First-principles data

[r2SCAN] TaCr2 (Fd-3m): Tc (μ* = 0.10) = 10 K, Tc (μ* = 0.16) = 5.8 K
[HSE06] tetragonal AgTmTe2: thermoelectric power of the undoped crystal at 900 K = 72 uV/K
[r2SCAN] BeZnGe2As4 (I-4): elastic stiffness C16 = -0.3 GPa
[r²SCAN+rVV10] NaCl-type BiTm: frequency-pressure slope of the highest phonon mode = 3.9 cm-1/GPa, mode Grüneisen parameter of the highest-frequency phonon = 2.10, lowest mode Grüneisen constant from 50 cm-1 upwards = 2.1, K = 63 GPa